Simulation summary

PBEsol run on CdMg3O4 in R-3m finished: effective mass of electrons = 0.33 m_0
r2SCAN run on K2ZrBr5I in I4mm (remark: doubtful) finished: effective mass of electrons = 1.58 m_0
r2SCAN+D3(BJ)-ATM run on Cd2Si2P3Bi in C2 finished: effective mass of electrons = 0.17 m_0
MS1 run on Ga4PAsSb2 in Pmm2 (remark: doubtful: the gap is so narrow that the bands may be inverted) finished: effective mass of electrons = 0.03 m_0
r2SCAN run on Sc3TaO7 in C2221 finished: effective mass of electrons = 1.54 m_0
PBEsol run on Ca2PBr in R-3m finished: effective mass of electrons = 0.44 m_0
r2SCAN run on Cs3ClBr2 in P-3m1 finished: effective mass of electrons = 0.40 m_0
rVV10 run on In2Al3PAs4 in I-4m2 finished: effective mass of electrons = 0.07 m_0